Compound, Space group, System, Theory, Result
intermetallic CoCu, "P6̄m2, no. 187", "+2% uniaxial deformation along [112̄0], cell otherwise fixed", DFT-r2SCAN, net moment 0.91 μB per atom
HfSSe, "P3m1, no. 156", -, PBE+D3(BJ), volume 22.9 Å³ per atom